Simulation summary

[r2SCAN+D3(BJ)] tantalum molybdenum sulfide (TaMo3S8) (Pmm2), uniaxial strain ε = -0.8% along [001]: density of states within about 0.4 eV of the Fermi level = 0.211 states/eV per atom, energy relative to the unstrained cell = 0.839 meV/atom, uniaxial stress, positive in tension = -1.709 GPa
[DFT (LDA)] hafnium titanium nitride (Hf2TiN3) (C2/m), uniaxial strain ε = -3% along [001]: density of states within about 0.4 eV of the Fermi level = 0.334 states/eV per atom
[DFT (LDA)] WSnS3Te (P21/m): density of states within about 0.4 eV of the Fermi level = 0.332 states/eV per atom
[PBE+D3(BJ)] InB2As3 (P-3m1): density of states within about 0.4 eV of the Fermi level = 0.363 states/eV per atom